DFT results

- HfZnN2 (P3m1): a calculation of effective masses (r2SCAN on HSE06's structure, without spin-orbit coupling) abs(Ec↑ − Ec↓) 0.00 eV, energy separation to the next conduction band at the CBM 1.97 eV, smallest separation ΔE_min to the next band for near-edge hole states 0.00 eV, hole effective mass in the lightest direction 0.44 mₑ, maximum eigenvalue of the hole effective-mass tensor 1.65 mₑ, energy separation between the VBM and the opposite-spin valence band edge 0.00 eV
- Al11Ga4Li5O10N10 (Pmc21): a calculation of effective masses (r2SCAN on HSE06's structure, without spin-orbit coupling) abs(Ec↑ − Ec↓) 0.00 eV, energy separation to the next conduction band at the CBM 1.26 eV, smallest separation ΔE_min to the next band for near-edge hole states 0.01 eV, hole effective mass in the lightest direction 0.60 mₑ, energy separation between the VBM and the opposite-spin valence band edge 0.00 eV, energy separation to the next band at the valence band maximum 0.08 eV
- Tm2C3N6 (R-3c): a calculation of effective masses (r2SCAN on HSE06's structure, without spin-orbit coupling) abs(Ec↑ − Ec↓) 0.00 eV, energy separation to the next conduction band at the CBM 0.28 eV, smallest separation ΔE_min to the next band for near-edge hole states 0.00 eV, hole effective mass in the lightest direction 1.78 mₑ, maximum eigenvalue of the hole effective-mass tensor 3.59 mₑ, energy separation between the VBM and the opposite-spin valence band edge 0.00 eV
- SiC (P63): a calculation of effective masses (r2SCAN on HSE06's structure, without spin-orbit coupling) abs(Ec↑ − Ec↓) 0.00 eV, energy separation to the next conduction band at the CBM 0.70 eV, smallest separation ΔE_min to the next band for near-edge hole states 0.00 eV, hole effective mass in the lightest direction 0.46 mₑ, maximum eigenvalue of the hole effective-mass tensor 3.77 mₑ, energy separation between the VBM and the opposite-spin valence band edge 0.00 eV [experiment: SiC (α, P63mc): hole mass 1 m_e (weighted average)]
- HfCaBaO4 (Pnma): a calculation of effective masses (r2SCAN on HSE06's structure, without spin-orbit coupling) abs(Ec↑ − Ec↓) 0.00 eV, energy separation to the next conduction band at the CBM 0.09 eV, smallest separation ΔE_min to the next band for near-edge hole states 0.00 eV, hole effective mass in the lightest direction 3.38 mₑ, maximum eigenvalue of the hole effective-mass tensor 13.31 mₑ, energy separation between the VBM and the opposite-spin valence band edge 0.00 eV
- Zn3B4O9 (Cmm2): a calculation of effective masses (r2SCAN on HSE06's structure, without spin-orbit coupling) abs(Ec↑ − Ec↓) 0.00 eV, energy separation to the next conduction band at the CBM 1.91 eV, smallest separation ΔE_min to the next band for near-edge hole states 0.04 eV, hole effective mass in the lightest direction 3.14 mₑ, maximum eigenvalue of the hole effective-mass tensor 13.34 mₑ, energy separation between the VBM and the opposite-spin valence band edge 0.00 eV
- Pb3O2(OH)2·H2O (P42/nmc): r2SCAN meta-GGA abs(Ec↑ − Ec↓) 0.00 eV, energy separation to the next conduction band at the CBM 0.00 eV, smallest separation ΔE_min to the next band for near-edge hole states 0.00 eV, hole effective mass in the lightest direction 3.73 mₑ, energy separation between the VBM and the opposite-spin valence band edge 0.00 eV, energy separation to the next band at the valence band maximum 0.02 eV
- As2Te2Se (R-3m): r2SCAN meta-GGA abs(Ec↑ − Ec↓) 0.00 eV, energy separation to the next conduction band at the CBM 0.28 eV, smallest separation ΔE_min to the next band for near-edge hole states 0.42 eV, hole effective mass in the lightest direction 0.26 mₑ, maximum eigenvalue of the hole effective-mass tensor 0.27 mₑ, energy separation between the VBM and the opposite-spin valence band edge 0.00 eV
- ThPb2O4 (I4/mmm): r2SCAN meta-GGA abs(Ec↑ − Ec↓) 0.00 eV, energy separation to the next conduction band at the CBM 3.04 eV, smallest separation ΔE_min to the next band for near-edge hole states 0.81 eV, hole effective mass in the lightest direction 0.66 mₑ, maximum eigenvalue of the hole effective-mass tensor 1.57 mₑ, energy separation between the VBM and the opposite-spin valence band edge 0.00 eV
- LiBe2BS4 (Pmn21): a calculation of effective masses (r2SCAN on HSE06's structure, without spin-orbit coupling) abs(Ec↑ − Ec↓) 0.00 eV, energy separation to the next conduction band at the CBM 1.26 eV, smallest separation ΔE_min to the next band for near-edge hole states 0.08 eV, hole effective mass in the lightest direction 0.36 mₑ, maximum eigenvalue of the hole effective-mass tensor 1.77 mₑ, energy separation between the VBM and the opposite-spin valence band edge 0.00 eV
- Bi2GeO5 (Cmc21): a calculation of effective masses (r2SCAN on HSE06's structure, without spin-orbit coupling) abs(Ec↑ − Ec↓) 0.00 eV, energy separation to the next conduction band at the CBM 1.07 eV, smallest separation ΔE_min to the next band for near-edge hole states 0.12 eV, hole effective mass in the lightest direction 1.09 mₑ, maximum eigenvalue of the hole effective-mass tensor 7.90 mₑ, energy separation between the VBM and the opposite-spin valence band edge 0.00 eV
- Al2GaN3 (Cmc21): a calculation of effective masses (r2SCAN on HSE06's structure, without spin-orbit coupling) abs(Ec↑ − Ec↓) 0.00 eV, energy separation to the next conduction band at the CBM 1.69 eV, smallest separation ΔE_min to the next band for near-edge hole states 0.03 eV, hole effective mass in the lightest direction 0.51 mₑ, maximum eigenvalue of the hole effective-mass tensor 2.99 mₑ, energy separation between the VBM and the opposite-spin valence band edge 0.00 eV
- Pt8LiNa7As8S16 (P1): r2SCAN meta-GGA abs(Ec↑ − Ec↓) 0.00 eV, energy separation to the next conduction band at the CBM 0.32 eV, smallest separation ΔE_min to the next band for near-edge hole states 0.00 eV, hole effective mass in the lightest direction 0.78 mₑ, maximum eigenvalue of the hole effective-mass tensor 4.30 mₑ, energy separation between the VBM and the opposite-spin valence band edge 0.00 eV
- IrCsAs2Se6 (C2/m): r2SCAN meta-GGA abs(Ec↑ − Ec↓) 0.00 eV, energy separation to the next conduction band at the CBM 0.57 eV, smallest separation ΔE_min to the next band for near-edge hole states 0.08 eV, hole effective mass in the lightest direction 0.89 mₑ, maximum eigenvalue of the hole effective-mass tensor 1.52 mₑ, energy separation between the VBM and the opposite-spin valence band edge 0.00 eV
- HgTe (P3221): r2SCAN meta-GGA abs(Ec↑ − Ec↓) 0.00 eV, energy separation to the next conduction band at the CBM 1.80 eV, smallest separation ΔE_min to the next band for near-edge hole states 0.11 eV, hole effective mass in the lightest direction 0.70 mₑ, maximum eigenvalue of the hole effective-mass tensor 1.49 mₑ, energy separation between the VBM and the opposite-spin valence band edge 0.00 eV [experiment: HgTe (F-43m): hole mass 0.42 m_e (from low-temperature measurements)]
- Cd3B4O9 (Cmm2): a calculation of effective masses (r2SCAN on HSE06's structure, without spin-orbit coupling) abs(Ec↑ − Ec↓) 0.00 eV, energy separation to the next conduction band at the CBM 1.67 eV, smallest separation ΔE_min to the next band for near-edge hole states 0.00 eV, hole effective mass in the lightest direction 2.44 mₑ, maximum eigenvalue of the hole effective-mass tensor 26.06 mₑ, energy separation between the VBM and the opposite-spin valence band edge 0.00 eV
- LiGaAl2O2N2 (P-4m2): a calculation of effective masses (r2SCAN on HSE06's structure, without spin-orbit coupling) abs(Ec↑ − Ec↓) 0.00 eV, energy separation to the next conduction band at the CBM 1.18 eV, smallest separation ΔE_min to the next band for near-edge hole states 0.00 eV, hole effective mass in the lightest direction 0.87 mₑ, energy separation between the VBM and the opposite-spin valence band edge 0.00 eV, energy separation to the next band at the valence band maximum 0.00 eV
- BeMg3S4 (I-42m): a calculation of effective masses (r2SCAN on HSE06's structure, without spin-orbit coupling) abs(Ec↑ − Ec↓) 0.00 eV, energy separation to the next conduction band at the CBM 0.35 eV, smallest separation ΔE_min to the next band for near-edge hole states 0.00 eV, hole effective mass in the lightest direction 1.45 mₑ, maximum eigenvalue of the hole effective-mass tensor 1.52 mₑ, energy separation between the VBM and the opposite-spin valence band edge 0.00 eV
- GaKO2 (I-42d): r2SCAN meta-GGA abs(Ec↑ − Ec↓) 0.00 eV, energy separation to the next conduction band at the CBM 3.77 eV, smallest separation ΔE_min to the next band for near-edge hole states 0.13 eV, hole effective mass in the lightest direction 2.61 mₑ, maximum eigenvalue of the hole effective-mass tensor 5.82 mₑ, energy separation between the VBM and the opposite-spin valence band edge 0.00 eV
- BeGaSiN3 (P21): a calculation of effective masses (r2SCAN on HSE06's structure, without spin-orbit coupling) abs(Ec↑ − Ec↓) 0.00 eV, energy separation to the next conduction band at the CBM 1.28 eV, smallest separation ΔE_min to the next band for near-edge hole states 0.14 eV, hole effective mass in the lightest direction 0.58 mₑ, energy separation between the VBM and the opposite-spin valence band edge 0.00 eV, energy separation to the next band at the valence band maximum 0.22 eV
- Sn3In4O12 (P-1): a calculation of effective masses (r2SCAN on HSE06's structure, without spin-orbit coupling) abs(Ec↑ − Ec↓) 0.00 eV, energy separation to the next conduction band at the CBM 2.41 eV, smallest separation ΔE_min to the next band for near-edge hole states 0.00 eV, hole effective mass in the lightest direction 6.31 mₑ, maximum eigenvalue of the hole effective-mass tensor 21.15 mₑ, energy separation between the VBM and the opposite-spin valence band edge 0.00 eV
- AlGa3Sm4Sr4O16 (P-1): r2SCAN meta-GGA abs(Ec↑ − Ec↓) 0.00 eV, energy separation to the next conduction band at the CBM 0.27 eV, smallest separation ΔE_min to the next band for near-edge hole states 0.00 eV, hole effective mass in the lightest direction 0.76 mₑ, energy separation between the VBM and the opposite-spin valence band edge 0.00 eV, energy separation to the next band at the valence band maximum 0.01 eV
- GaNdSrO4 (Cmcm): r2SCAN meta-GGA abs(Ec↑ − Ec↓) 0.00 eV, energy separation to the next conduction band at the CBM 1.01 eV, smallest separation ΔE_min to the next band for near-edge hole states 0.00 eV, hole effective mass in the lightest direction 1.67 mₑ, maximum eigenvalue of the hole effective-mass tensor 5.06 mₑ, energy separation between the VBM and the opposite-spin valence band edge 0.00 eV